* C14 TaMn2: rVV10 spin magnetic moment of Ta 0.02 μB, spin magnetic moment of Mn 0.91 μB